According to r2SCAN meta-GGA, H2 Mo1 O4 in Fmm2 has a formation energy of -1.6 eV atom⁻¹. Experiment gives H2 Mo1 O4 (P-1) a formation enthalpy of -1046 kJ/mol, or -1.5487 eV/atom (white form).